First-principles data

Nb5Pb (Cmmm)
functional: r2SCAN
distance from lead to the furthest atom in its first coordination sphere: 3.498 angstrom

PbSi$_{5}$ (Fmm2)
functional: r2SCAN
distance from lead to the furthest atom in its first coordination sphere: 2.694 angstrom

lead sulfide (PbS) (Amm2), (001) biaxial strain, ε = +1%
functional: HSE06
distance from lead to the furthest atom in its first coordination sphere: 3.231 angstrom
lattice strain perpendicular to the (001) planes: -0.677 %

CsNaMgPb (Ama2), under uniaxial strain of +1.5% in the [001] direction
functional: r2SCAN
distance from lead to the furthest atom in its first coordination sphere: 2.832 angstrom

monoclinic Pb3STeSe (C2/m, No. 12), -1.2% isotropic strain within the (100) plane
functional: HSE06
distance from lead to the furthest atom in its first coordination sphere: 3.193 angstrom
lattice strain perpendicular to the (100) planes: 1.265 %

TaPb2 (Fddd), +3% uniaxial strain along [010]
functional: r2SCAN
distance from lead to the furthest atom in its first coordination sphere: 3.798 angstrom
mean transverse strain ε$_{trans}$: -1.003 %

Pb$_{6}$S$_{2}$SeTe$_{3}$ (Pmmm), (001) biaxial strain, ε = +0.75%
functional: HSE06
distance from lead to the furthest atom in its first coordination sphere: 3.219 angstrom
lattice strain perpendicular to the (001) planes: -0.496 %

Pb$_{3}$ZnSSe$_{3}$ (Amm2), at 0.5 GPa
functional: HSE06
distance from lead to the furthest atom in its first coordination sphere: 3.341 angstrom
dilatation ΔV/V: -1.626 %

Pb3Be3S2Se4 (Cm), -0.75% uniaxial strain along [010]
functional: r2SCAN
distance from lead to the furthest atom in its first coordination sphere: 3.105 angstrom
mean transverse strain ε$_{trans}$: 0.174 %

orthorhombic cesium lead bromide, (010) biaxial strain, ε = -0.5%
functional: r2SCAN
distance from lead to the furthest atom in its first coordination sphere: 3.231 angstrom
lattice strain perpendicular to the (010) planes: 0.419 %

Pb5HgSe6 (C2/m), +0.75% biaxial strain in the (001) plane
functional: HSE06
distance from lead to the furthest atom in its first coordination sphere: 3.230 angstrom
lattice strain perpendicular to the (001) planes: -0.821 %

Pb3STe2 (Immm)
functional: HSE06
distance from lead to the furthest atom in its first coordination sphere: 3.266 angstrom